DFT results

When Pd6AgAlGa in Fmm2 is calculated with MS2 (remark: doubtful: it includes the strain energy of another functional's geometry), the alloy formation enthalpy from the Fmmm parent compounds Pd6AgAl2 and Pd6AgGa2 is -0.054 meV/atom.